| compound | method | remark | relative stability of substitutional P (energy above the lowest-energy P state there) [eV] | energy of the P_Rh–V_Rh pair relative to the most stable P state there [eV] | energy of the P interstitial/interstitialcy relative to the lowest-energy P configuration there [eV] |
|---|---|---|---|---|---|
| P lattice diffusion in face-centred cubic Rh | GGA-PBEsol | the same calculation in r2SCAN missed its lab check | 0.00 | 1.72 | 1.43 |